Compound, Space group, Case, lab value, Functional, Remark, Calculated energy band gap [eV]
zinc-blende AlSb, -, "ε_[111] = -1%, uniaxial", "unstrained AlSb (zincblende, F-43m): band gap = 1.62 eV", PBE+D3, "doubtful: the k-points may have missed a band edge, or a crossing of bands", 1.15
anti-CdCl2-type Cs₂O, -, -, band gap = 2.0 eV (n-type), PBE0, -, 2.68
ordered Ge₀.₅Sn₀.₅S₀.₂₅Te₀.₇₅, "Pmmm, no. 47", -, -, DFT (PBE), -, 0.00
rock-salt SrSe, Fm-3m, +2.4% uniaxial strain along [001], "unstrained SrSe (NaCl type, Fm-3m): optical gap = 3.73 eV (300 K, absorption edge)", PBE0, -, 4.16
NiCoSi, F-43m, -, -, DFT (PBEsol), -, 0.00
GaAs, "P6₃mc, no. 186", in the unit cell of GaP, "unstrained GaAs (zincblende, F-43m): band gap = 1.5 eV", hybrid DFT (HSE06), -, 1.82
LuYSi₂O₇, "C2/m, no. 12", under biaxial strain of -1.5% in the (100) plane, -, AM05, -, 5.00
Ga8P7As, R3, -, -, rSCAN, -, 0.42
Nb₂AlScO₈, "C222, no. 21", "under biaxial strain of +3.6% in the (010) plane, other dimensions fixed", -, DFT (LDA), -, 1.88
ordered Ge₀.₂₅Si₀.₇₅, "R3m, no. 160", under biaxial strain of +1.5% in the (0001) plane, -, GW (G0W0@PBE), -, 0.92
TiReS4, -, "sheet, +0.75% biaxial strain in its plane", -, DFT (PBE), -, 0.00
zinc-blende ZnS, F-43m, "+1.6% uniaxial strain along [001], other dimensions held", "unstrained ZnS (sphalerite, F-43m): band gap = 3.6 eV (at Γ)", PBE0@PBE, -, 3.80
SiC, "P3m1, no. 156", -, SiC (phase not stated): band gap = 3.2 eV, hybrid DFT (HSE06), -, 2.69
VTaS₅, "Pm, no. 6", at 5 GPa, -, DFT (PBE), -, 0.00
CdZn₂Mg₃O₆, "Pm, no. 6", -, -, rSCAN, -, 1.66
InGaSeTe, R3m, -, -, DFT (LDA), -, 0.31
BaSrZr2O6, Pmm2, "-1.5% uniaxial strain along [010], other dimensions held", -, DFT (r2SCAN), -, 3.89
ordered Zr₀.₅Ti₀.₅SSe, -, isolated sheet, -, GFN1-xTB (tight binding), doubtful: the gap is so narrow that the bands may be crossed or inverted, 0.14
MoW₂NbSe₈, "P3m1, no. 156", under biaxial strain of -3.6% in the (0001) plane, -, DFT (LDA), -, 0.00
tetragonal ZrOS, P4/nmm, +2% biaxial strain in the (001) plane, -, DFT (PBE), -, 0.94
Zr2Ni, I4/mcm, -, "band gap = 0 eV (a metal, no gap)", RPBE, -, 0.00
GaAl2P3, Imm2, on the lattice of GaAl2As3, -, HSE06@PBE, -, 2.46
ZnSe, P4/nmm, -, "ZnSe (cubic, F-43m): band gap = 2.6 eV", HSE03, -, 2.52
WVTaN₃, "Amm2, no. 38", "ε_[001] = +2.4%, uniaxial", -, DFT (LDA), -, 0.00